## MgZn5P (magnesium zinc phosphide) (P4/mmm, #123), keeping the MgPd5P lattice
DFT-PBEsol results
average nearest-neighbor distance ⟨d_NN⟩: 2.547 Å
first-shell ⟨d⟩ at the Zn site: 2.624 Å

## Nb2PtNiSi2 (niobium platinum nickel silicide) (R-3m, #166), keeping the Nb2CoNiSi2 lattice
DFT-PBEsol results
average nearest-neighbor distance ⟨d_NN⟩: 2.388 Å
mean Pt-site bond distance (CN = 6): 2.496 Å

## HgI2, sheet
DFT-PBE results
average nearest-neighbor distance ⟨d_NN⟩: 3.073 Å
separation of the outermost nuclei along the surface normal: 3.483 Å
a: 4.386 Å
mean Hg-site bond distance (CN = 6): 3.073 Å

## CdTiCl6 (cadmium titanium chloride), 2D form, +2.4% in-plane biaxial strain
DFT-PBEsol results
average nearest-neighbor distance ⟨d_NN⟩: 2.383 Å
separation of the outermost nuclei along the surface normal: 2.760 Å
minimum first-shell coordination distance d_min of Cd: 2.621 Å
maximum distance from Cd to its first-shell neighbors: 2.621 Å

## SbB5N6 (P3m1, #156), keeping the AlB5N6 lattice
DFT-PBE results
average nearest-neighbor distance ⟨d_NN⟩: 1.539 Å
mean Sb-site bond distance (CN = 4): 2.058 Å

## TaVO5 (P21/m), +3.6% biaxial strain in the (001) plane, other dimensions held
PBE+D3(BJ) results
average nearest-neighbor distance ⟨d_NN⟩: 1.807 Å
minimum first-shell coordination distance d_min of O: 1.584 Å
maximum distance from O to its first-shell neighbors: 2.043 Å

## Mn2Fe2CoNi3 (P4mm), +3% biaxial strain in the (001) plane, other dimensions held
DFT-PBEsol results
average nearest-neighbor distance ⟨d_NN⟩: 2.478 Å
minimum first-shell coordination distance d_min of Fe: 2.506 Å
maximum distance from Fe to its first-shell neighbors: 2.530 Å

## HfWO4 (hafnium tungsten oxide) (Pc, #7), under biaxial strain of +1.6% in the (010) plane, other dimensions fixed
DFT-PBE results
average nearest-neighbor distance ⟨d_NN⟩: 2.075 Å
minimum first-shell coordination distance d_min of Hf: 2.074 Å
maximum distance from Hf to its first-shell neighbors: 2.214 Å

## MgSc2Se4 (magnesium scandium selenide) (Fd-3m, #227), keeping the MgY2Se4 lattice
DFT-PBE results
average nearest-neighbor distance ⟨d_NN⟩: 2.750 Å
mean Sc-site bond distance (CN = 6): 2.807 Å

## SnPbSi6 (P-42m), on the lattice of SnGeSi6
DFT-PBE results
average nearest-neighbor distance ⟨d_NN⟩: 2.398 Å
mean Pb-site bond distance (CN = 4): 2.567 Å

## Al4Sb3P (P-43m, #215), under biaxial strain of -3% in the (001) plane, other dimensions fixed
DFT-PBEsol results
average nearest-neighbor distance ⟨d_NN⟩: 2.465 Å
minimum first-shell coordination distance d_min of Al: 2.386 Å
maximum distance from Al to its first-shell neighbors: 2.599 Å

## MgCdTe2 (magnesium cadmium telluride) (P-4m2, #115), uniaxial ε_[001] = -2.4%, ε_⊥ = 0
DFT-PBE results
average nearest-neighbor distance ⟨d_NN⟩: 2.807 Å
minimum first-shell coordination distance d_min of Te: 2.794 Å
maximum distance from Te to its first-shell neighbors: 2.846 Å

## BaF2 (Pnma), on the lattice of PbF2
DFT-PBEsol results
average nearest-neighbor distance ⟨d_NN⟩: 2.544 Å
mean Ba-site bond distance (CN = 7): 2.585 Å

## In2AlAs3 (indium aluminum arsenide) (P3m1, #156), keeping the In2AlSb3 lattice
DFT-PBEsol results
average nearest-neighbor distance ⟨d_NN⟩: 2.721 Å
mean As-site bond distance (CN = 4): 2.771 Å

## MnP-type palladium monogermanide, [100], [001] shear strain component = +1.2%
DFT-PBE results
average nearest-neighbor distance ⟨d_NN⟩: 2.522 Å
minimum first-shell coordination distance d_min of Pd: 2.511 Å
maximum distance from Pd to its first-shell neighbors: 3.044 Å

## Ge3Si3N8 (C2), +2% biaxial strain in the (010) plane, other dimensions held
DFT-PBEsol results
average nearest-neighbor distance ⟨d_NN⟩: 1.785 Å
minimum first-shell coordination distance d_min of N: 1.752 Å
maximum distance from N to its first-shell neighbors: 1.893 Å

## Hf3Zr2N5 (hafnium zirconium nitride) (C2/m, #12), uniaxial ε_[001] = -2.4%, ε_⊥ = 0
DFT-PBE results
average nearest-neighbor distance ⟨d_NN⟩: 2.221 Å
minimum first-shell coordination distance d_min of Hf: 2.202 Å
maximum distance from Hf to its first-shell neighbors: 2.280 Å

## HfZr5Ti4Si6 (hafnium zirconium titanium silicide) (Amm2, #38), under biaxial strain of +3% in the (001) plane, other dimensions fixed
DFT-PBE results
average nearest-neighbor distance ⟨d_NN⟩: 2.735 Å
minimum first-shell coordination distance d_min of Si: 2.725 Å
maximum distance from Si to its first-shell neighbors: 3.213 Å

## Sr3AsSb (Pm-3m, #221), keeping the Ca3AsSb lattice
DFT-PBEsol results
average nearest-neighbor distance ⟨d_NN⟩: 2.937 Å
mean Sr-site bond distance (CN = 2): 2.712 Å

## PbSiO3 (Pm-3m), on the lattice of PbGeO3
DFT-PBEsol results
average nearest-neighbor distance ⟨d_NN⟩: 2.080 Å
mean Si-site bond distance (CN = 6): 1.921 Å

## Y2Si2O7 (yttrium disilicate) (C2/m, #12), keeping the Sc2Si2O7 lattice
DFT-PBE results
average nearest-neighbor distance ⟨d_NN⟩: 1.705 Å
mean Y-site bond distance (CN = 6): 2.184 Å

## PbSi2Ge3 (Cm, #8), under biaxial strain of +2.25% in the (100) plane, other dimensions fixed
DFT-PBEsol results
average nearest-neighbor distance ⟨d_NN⟩: 2.478 Å
minimum first-shell coordination distance d_min of Pb: 2.667 Å
maximum distance from Pb to its first-shell neighbors: 2.743 Å

## Ti4AlC2Bi (P-6m2, #187), keeping the Ti4AlC2Sb lattice
DFT-PBEsol results
average nearest-neighbor distance ⟨d_NN⟩: 2.300 Å
mean Bi-site bond distance (CN = 12): 3.030 Å

## SnSiO4 (Cmmm, #65), keeping the SnGeO4 lattice
DFT-PBE results
average nearest-neighbor distance ⟨d_NN⟩: 1.915 Å
mean Si-site bond distance (CN = 6): 1.902 Å

## In5PAs2Sb2 (R3m), +2% biaxial strain in the (0001) plane, other dimensions held
DFT-PBE results
average nearest-neighbor distance ⟨d_NN⟩: 2.729 Å
minimum first-shell coordination distance d_min of P: 2.595 Å
maximum distance from P to its first-shell neighbors: 2.733 Å

## CdZnHf4O10 (cadmium zinc hafnium oxide) (Amm2, #38), keeping the CdZnGe4O10 lattice
DFT (r2SCAN) results
average nearest-neighbor distance ⟨d_NN⟩: 1.918 Å
mean Hf-site bond distance (CN = 6): 1.990 Å

## Lu2PN (P4/mmm, #123), keeping the La2PN lattice
DFT-PBE results
average nearest-neighbor distance ⟨d_NN⟩: 2.862 Å
mean Lu-site bond distance (CN = 6): 2.866 Å

## Al2PSb (P3m1, #156), keeping the Al2AsSb lattice
DFT-PBE results
average nearest-neighbor distance ⟨d_NN⟩: 2.515 Å
mean P-site bond distance (CN = 4): 2.512 Å

## AgTlTeO3 (Iba2, #45), [100], [010] shear strain component = +3.38%
rev-vdW-DF2 results
average nearest-neighbor distance ⟨d_NN⟩: 2.087 Å
minimum first-shell coordination distance d_min of Te: 1.906 Å
maximum distance from Te to its first-shell neighbors: 1.916 Å

## CuAlO2 (copper aluminum oxide) (P3m1, #156), keeping the CuGaO2 lattice
DFT-PBE results
average nearest-neighbor distance ⟨d_NN⟩: 1.869 Å
mean Al-site bond distance (CN = 4): 1.889 Å

## SbAsP2 (P1), +2.25% shear strain between [010] and [100]
PBE+D3(BJ) results
average nearest-neighbor distance ⟨d_NN⟩: 2.423 Å
minimum first-shell coordination distance d_min of Sb: 2.569 Å
maximum distance from Sb to its first-shell neighbors: 2.603 Å

## CdNi3O4 (Pm-3m), +1% uniaxial strain along [111], other dimensions held
DFT-PBEsol results
average nearest-neighbor distance ⟨d_NN⟩: 2.155 Å
minimum first-shell coordination distance d_min of Ni: 2.155 Å
maximum distance from Ni to its first-shell neighbors: 2.155 Å